Calculations on monoclinic V₂TiReS₈ (space group Pm, no. 6) with rVV10 yield a formation energy per atom of -0.99 eV/atom.
With DFT-PBEsol, we obtain for Zn6Sn (space group R-3m) a formation energy per atom of 0.11 eV/atom.
Calculations on monoclinic La₃Ru₂Ge₃ (space group C2/m, no. 12) with r²SCAN+D3(BJ) yield a formation energy per atom of -0.68 eV/atom.
Calculations on Ir5CoNi2 (space group I4/mmm) with DFT-PBEsol yield a formation energy per atom of 0.10 eV/atom.
Calculations on NbRuN (space group P4/nmm) with BEEF-vdW yield a formation energy per atom of -0.55 eV/atom.
With SevenNet-l3i5 (machine-learned potential), we obtain for tetragonal VNi₂Si₃ (space group I4̄2d, no. 122) a formation energy per atom of -0.35 eV/atom.
Calculations on hexagonal V₂CSb (space group P6₃/mmc, no. 194) with OFR2 yield a formation energy per atom of -0.38 eV/atom.
Calculations on tetragonal Co₅AlSi₄ (space group P4/mmm, no. 123) with hybrid DFT (HSE06) (remark: doubtful: it includes the strain energy of another functional's geometry) yield a formation energy per atom of -0.44 eV/atom.
With DFT (r2SCAN), we obtain for hexagonal HfTiAsP (space group P6₃mc, no. 186) a formation energy per atom of -1.30 eV/atom.
With OFR2, we obtain for rhombohedral WTa₂VC₃ (space group R3m, no. 160) (remark: doubtful: it includes the strain energy of another functional's geometry) a formation energy per atom of -0.48 eV/atom.
With DFT-PBEsol, we obtain for Mg5ZnSTe5 (space group P3m1) a formation energy per atom of -0.82 eV/atom.
Calculations on tetragonal IrCuHgGa (space group I4̄m2, no. 119) with PET-MAD-S 1.6 (machine-learned potential) (remark: doubtful: it relaxed to a cell whose proportions differ from the given one's by over 8%) yield a formation energy per atom of 0.07 eV/atom.
Calculations on rhombohedral Nb₄C₃P (space group R3̄m, no. 166) with r²SCAN+SOC yield a formation energy per atom of -0.70 eV/atom.
With PET-OMAD-S (machine-learned potential), we obtain for trigonal SnGe₁₃Si₂ (space group P3m1, no. 156) a formation energy per atom of 0.03 eV/atom.
Calculations on trigonal Sn₆Ge₅Si (space group P3m1, no. 156) with DFT-PBEsol yield a formation energy per atom of 0.11 eV/atom.
With DFT-PBEsol, we obtain for trigonal PbZn₅S₆ (space group P3m1, no. 156) a formation energy per atom of -0.69 eV/atom.